Q: What does r2SCAN+rVV10 on rescaled rev-vdW-DF2 geometries give for interstitial oxygen just below the Si/Ti-terminated (210) surface of TiSi (axes b < c < a, the most weakly bound atom of an adsorbed layer of 10.3 O atoms/nm² (10 per cell), with the others left on the surface, most stable site up to 2.15 Å deep) (remark: the same calculation in rev-vdW-DF2 missed its lab check on pure metals)?
A: The energy relative to O on the surface is -0.29 eV.

Q: What does RPBE on rescaled rev-vdW-DF2 geometries give for interstitial oxygen just below the aluminum-terminated (100) surface of RuAl (the most weakly bound atom of an adsorbed layer of 9.8 O atoms/nm² (7 per cell), with the others left on the surface, most stable site 2.15 to 4.3 Å deep) (remark: the same calculation in rev-vdW-DF2 missed its lab check on pure metals; the layer reconstructs the surface, and other reconstructions may be lower)?
A: The energy relative to O on the surface is 2.67 eV.